HSEsol gives CdPdNiIn [F-43m] a computed band gap Eg of 0.00 eV.

As measured, unstrained CdSe (P63mc) has a band gap of 1.7 eV (300 K). HSE06 predicts that rock-salt cadmium selenide (+2% biaxial strain parallel to (001)) (remark: doubtful) has a computed band gap Eg of 0.44 eV.

RS-DDH gives HgGaCl4 [P-1] a computed band gap Eg of 4.81 eV.

M06-SX predicts that Al1 As6 B2 Ga1 In2 [P1, #1] (using the In2AlGaB2P6 cell parameters) has a computed band gap Eg of 0.92 eV.

As measured, BP (F-43m) has a band gap of 2.0 eV (298 K). HSE06 predicts that boron phosphide (BP) [P-6m2, #187] has a computed band gap Eg of 0.00 eV.

HISS gives Mn1 O6 Sn2 Zn1 [R3, #146] a computed band gap Eg of 3.29 eV.

LDA gives I3 In1 Na2 [Immm, #71] a computed band gap Eg of 2.05 eV.

HSE06 predicts that Al5 In1 [Pmmm, #47] (using the AgAl5 cell parameters) has a computed band gap Eg of 0.00 eV.

LDA gives Hg1 Mg2 Pb1 [Fm-3m, #225] a computed band gap Eg of 0.00 eV.

r2SCAN predicts that Pb3HgS3Te [Pmm2] has a computed band gap Eg of 0.00 eV.

When unstrained RuO2 (rutile, P42/mnm) is measured, the band gap is 0 eV (metallic, no gap). r2SCAN gives ruthenium dioxide (RuO2) [Pnnm, #58] (using the RuN2 cell parameters) a computed band gap Eg of 0.00 eV.

BEEF-vdW gives Se2 Sn1 Zn1 [Cm, #8] a computed band gap Eg of 1.06 eV.

HSE06 gives SrLaAgGe [F-43m] a computed band gap Eg of 0.00 eV.

HSE06 predicts that F6 K2 Pb1 Zn1 [Fm-3m, #225] has a computed band gap Eg of 5.28 eV.

DD-RSH-CAM predicts that Lu1 Nb1 S4 [C2/c, #15] has a computed band gap Eg of 0.85 eV.

Experiment gives SrTiO3 (perovskite) a band gap of 3.2 eV (indirect, approximate). HSE06 predicts that strontium titanate (SrTiO3) [P21/m, #11] has a computed band gap Eg of 5.76 eV.